Simulation summary

ordered CuGa<sub>0.5</sub>Al<sub>0.5</sub>Se<sub>2</sub> (space group I-4, No. 82), uniaxial [100] strain of +3% by GLLB-SC -> mean electron effective mass 0.12 m_e
GeSiO4 (space group P21/c), +0.75% uniaxial strain along [001] by PBEsol -> mean electron effective mass 0.35 m_e
ordered Mg<sub>0.5</sub>Cd<sub>0.25</sub>Zn<sub>0.25</sub>O (space group Pm, No. 6) by LDA -> mean electron effective mass 0.22 m_e
delafossite CuGaO2 (space group R-3m) by r2SCAN -> mean electron effective mass 0.48 m_e
LiSbOS (space group R3m, No. 160) by PBEsol -> mean electron effective mass 0.48 m_e
GeF2 (space group P212121) by LDA -> mean electron effective mass 1.10 m_e
HfMg<sub>2</sub>SiO<sub>6</sub> (space group R3, No. 146) by PBE -> mean electron effective mass 0.55 m_e
Al<sub>2</sub>LuLaO<sub>6</sub> (space group Imm2, No. 44), under biaxial strain of -1% in the (100) plane by PBE -> mean electron effective mass 0.76 m_e
hexagonal CdH<sub>2</sub>O<sub>2</sub>, uniaxial [11-20] strain of +3% by r2SCAN+rVV10 -> mean electron effective mass 0.33 m_e
In4SeS3 (space group Pm) by PBEsol -> mean electron effective mass 0.31 m_e
In2GaAlO6 (space group P-6m2) by r2SCAN -> mean electron effective mass 0.26 m_e
MnBaO<sub>3</sub> (space group R3m, No. 160), under biaxial strain of +3% in the (0001) plane by PBEsol (remark: doubtful) -> mean electron effective mass 2.77 m_e
SiGe5N8 (space group Pm), -1.5% biaxial strain in the (001) plane by LDA -> mean electron effective mass 0.33 m_e
TiO<sub>2</sub> (space group P6<sub>2</sub>22, No. 180) by mBJ -> mean electron effective mass 1.41 m_e; vs experimental value: TiO2 (anatase, I41/amd): electron mass = 1 m_e (smallest effective mass, slightly oxygen-deficient)
calcite LuBO3 (space group R-3c), +1% biaxial strain in the (0001) plane by r2SCAN -> mean electron effective mass 0.45 m_e
ordered In<sub>0.5</sub>Ga<sub>0.25</sub>Al<sub>0.25</sub>Sb (space group Cm, No. 8) by r2SCAN -> mean electron effective mass 0.03 m_e
Zn<sub>3</sub>Cd<sub>2</sub>Mg<sub>2</sub>S<sub>7</sub> (space group R3m, No. 160) by PBE -> mean electron effective mass 0.19 m_e
ordered Hf<sub>0.5</sub>Zr<sub>0.25</sub>Ti<sub>0.25</sub>O<sub>2</sub> (space group P2/m, No. 10), uniaxial [001] strain of +0.5% by PBEsol (remark: doubtful) -> mean electron effective mass 1.49 m_e
ordered Mg<sub>0.5</sub>Zn<sub>0.5</sub>O (space group P3m1, No. 156), at a pressure of 10 GPa by PBE -> mean electron effective mass 0.27 m_e
In2GaAl3N6 (space group Cm), +1.6% uniaxial strain along [010], other dimensions held by PBEsol -> mean electron effective mass 0.18 m_e
MgZnW2O8 (space group P2) by r2SCAN -> mean electron effective mass 1.83 m_e
Ba2ZrSnO6 (space group P4/mmm), -3% uniaxial strain along [001], other dimensions held by PBE -> mean electron effective mass 0.33 m_e
ordered AlSe<sub>0.75</sub>S<sub>0.25</sub> (space group Cm, No. 8) by rev-vdW-DF2 (remark: doubtful) -> mean electron effective mass 0.44 m_e
Al<sub>3</sub>As<sub>2</sub>Sb (space group I-4m2, No. 119) by PBEsol (remark: doubtful) -> mean electron effective mass 0.33 m_e
Zn<sub>4</sub>Mg<sub>2</sub>SSe<sub>5</sub> (space group P3m1, No. 156) by PW91 -> mean electron effective mass 0.14 m_e
CrHg<sub>2</sub>O<sub>4</sub> (space group C2/c, No. 15), in the Hg<sub>2</sub>MoO<sub>4</sub> lattice by rev-vdW-DF2 (remark: doubtful) -> mean electron effective mass 0.61 m_e
Sn<sub>2</sub>TiS<sub>6</sub> (space group P-3m1, No. 164) by PBE+D3(BJ) -> mean electron effective mass 0.98 m_e
GaAlAs2 (space group P3m1) by PBEsol -> mean electron effective mass 0.07 m_e
Hf3N2O3 (space group Cmcm), at 6 GPa by rSCAN (remark: doubtful: the result may have an error that comes from the set-up or the analysis) -> mean electron effective mass 1.23 m_e
ordered Ba<sub>0.5</sub>Sr<sub>0.5</sub>HfO<sub>3</sub> (space group Imm2, No. 44) by MS2 -> mean electron effective mass 0.59 m_e
HgPbSe<sub>2</sub>, sheet, strained +1.5% along both in-plane axes by r2SCAN -> mean electron effective mass 0.05 m_e
GeSb<sub>2</sub>Se<sub>2</sub>Te<sub>2</sub>, sheet by TPSS -> mean electron effective mass 0.14 m_e